r2SCAN+rVV10 gives the (100) surface plane of AgGeInS4 (space group I-4) a surface formation energy of 0.79 J/m^2.

r2SCAN gives monoclinic gallium niobate (space group C2/m, No. 12) a ΔH$_f$ of -2.57 eV per atom.